First-principles data

gas-phase dissociation MoCpCl(CO)2⁺ → MoCl(CO)2⁺ + Cp / ωB97M-V//ωB97X-D3(BJ) (remark: not checked against measurements; a ground state's spin is unsure) / D(0 K) 4.75 eV
diamond cubic Si in Fd-3m, interstitial Hf, charge +2, spin 1, about C3v symmetry, nucleus: Hf with 10 Si at 2.52 to 2.85 Å, part of the defect and with the most spin / HSE (remark: the ground state is unsure) / local spin population from Voronoi analysis 0.605 electrons / s-projected spin magnetization within the atom's PAW sphere 0.003 electrons / p contribution to the site's PAW-sphere spin magnetisation 0.005 electrons / d-projected spin magnetization within the atom's PAW sphere 0.453 electrons
CH2CCH2* + O* → CH2CCH* + OH* step on the (0001) surface of Ru / r2SCAN+rVV10//rev-vdW-DF2 (remark: the same calculation in rev-vdW-DF2 missed its lab check) / activation energy E_a (reference: reactants adsorbed separately) 1.54 eV
4H-SiC, silicon vacancy next to fluorine on the carbon site (V(Si)–F(C)), C on h and Si on k, m = 0 μB at charge -1, m = 1 μB at charge -2, q = -2 in a metastable configuration / r²SCAN / offset ΔQ of the potential energy curve minima for charge states -1 and -2 1.70 amu^½ Å / largest atom displacement on changing charge state, -1/-2 0.34 Å
uncovered Cu(111) surface, etch step HF(g) → F (on 3 Cu) + H (on 3 Cu) (HF breaking its H-F bond), periodic surface cell, 0.88 nm² in area / rev-vdW-DF2//r2SCAN+rVV10 (remark: not checked against measurements) / energy of adsorption before the reaction step (negative if bound) -0.13 eV / product energy with respect to the separated reactants -0.27 eV
gas-phase electron-impact dissociative ionization e + SnBrI2 → SnBrI⁺ + I + 2e / ωB97M-V//ωB97X-D3(BJ) (remark: not checked against measurements) / thermochemical threshold at 0 K 9.92 eV
β-Si3N4(0001) with 6.0 NH2 and 6.0 NH per nm², surface N atom (bonded to 2 H and Si, and to Hf of the adsorbate; donating an H bond to N; level with the adsorbate-free surface's top heavy atom; one of 3 alike) beside the adsorbed product of the step N-H* + HfCl4 → N-HfCl3* + HCl, coverage 0.67 per nm² / PBEsol ΔSCF on r2SCAN+rVV10 geometries (remark: its lab check passed, but had no case like this; the product may have lower forms) / N 1s core-level binding energy (CLBE, from the surface's pre-adsorption vacuum level, aligned to one measured peak) 402.23 eV / E_B(N 1s) − E_B(substrate N 1s) 1.68 eV
rutile TiO2 with 2 Sc for Ti and 2 interstitial Li in 8 formula units, lowest arrangement found, stress-free, space group C2 / DFT-LDA (remark: not checked against measurements) / computed band gap 2.5 eV